According to r²SCAN, AuTi3O (Cmcm) has an E_form of -1.38 eV per atom.

According to r²SCAN+rVV10, Ca3N (P63/mcm) has a calcium 3d density of states at the Fermi energy per eV per calcium atom of 0.35 and a nitrogen 2p density of states at the Fermi energy per eV per nitrogen atom of 0.093.